DFT results

compound  symmetry  case  functional  remark  result
rhombohedral AuAg3S2  R32  -  r2SCAN  -  maximum polar LO phonon wavenumber 353 cm^-1
orthorhombic BeZnS2  Pmn21  T = 600 K  r2SCAN  -  cutoff frequency for 50% of the phonon heat transport in 100 nm grains 78 cm^-1; cutoff frequency for 90% of the phonon heat transport in 100 nm grains 219 cm^-1
monoclinic CaBa2P2  P21/c  -  r2SCAN+rVV10  without LO-TO splitting  top zone-centre optical mode 305 cm^-1
hexagonal SnCuNd3S7  P63  -  r2SCAN  -  effective LO phonon energy ħω_LO 32 meV
monoclinic Mg3Ag2F8  C2/m  T = 300 K  r2SCAN  -  κph ∥ a 1.5 W m-1 K-1; κL,b 1.9 W m-1 K-1; κ_lat (c axis) 2.7 W m-1 K-1
CaMoO3  Pnma  Mo 3d5/2 core level  HSE06  -  binding energy below the valence band edge 227.33 eV
tetragonal Ni4Co4Fe  I4/mmm  -  PBEsol  -  majority-spin plasma energy 5.2 eV; N(EF) for majority spin 0.16 per eV per atom; electron-phonon coupling strength in the majority-spin channel 0.065; λtr (majority spin) 0.061; minority-spin plasma energy 2.5 eV; density of states at the Fermi energy in the minority spin channel 0.70 per eV per atom
monoclinic Ba2Cu(OH)6 (barium hexahydroxocuprate(II))  P21/c  -  r2SCAN  -  rms displacement of Ba along the a axis at 298 K 0.105 Å; r.m.s. amplitude of vibration of barium parallel to the b axis at 298 K 0.096 Å; 298 K rms displacement ⟨u_c²⟩^(1/2) of barium atoms 0.098 Å; rms displacement of Cu along the a axis at 298 K 0.106 Å; r.m.s. amplitude of vibration of copper parallel to the b axis at 298 K 0.099 Å; 298 K rms displacement ⟨u_c²⟩^(1/2) of copper atoms 0.096 Å
tetragonal CuLaBaO4  I4mm  -  r2SCAN  without LO-TO splitting  top zone-centre optical mode 552 cm^-1
rhombohedral SnZrO3  R-3  CB electrons  HSE06 with spin–orbit coupling  -  Seebeck coefficient at 900 K and a carrier concentration of 1e+18 cm⁻³ -798 uV/K; Seebeck coefficient at 900 K and a carrier concentration of 1e+19 cm⁻³ -600 uV/K; Seebeck coefficient at 900 K and a carrier concentration of 1e+20 cm⁻³ -401 uV/K; Seebeck coefficient at 900 K and a carrier concentration of 1e+21 cm⁻³ -202 uV/K
ZnAl4S7  Pmn21  -  r2SCAN+rVV10 and r2SCAN  -  elastic tensor component C11 58.7 GPa; elastic tensor component C12 17.5 GPa; elastic tensor component C13 7.2 GPa; elastic tensor component C22 54.4 GPa; elastic tensor component C23 8.2 GPa; elastic tensor component C33 83.6 GPa
monoclinic CrGaO3  C2/c  T = 600 K  r2SCAN+U  -  lattice thermal conductivity κL 13 W m-1 K-1; κL (isotopically pure) 13 W m-1 K-1; lattice thermal conductivity κL for 100 nm grains 7.2 W m-1 K-1; lattice component of thermal diffusivity 3.6 mm²/s; volumetric specific heat at constant volume 3.57 MJ/(m³ K); anharmonic phonon line width in % of frequency (heat-capacity-weighted average) 1.3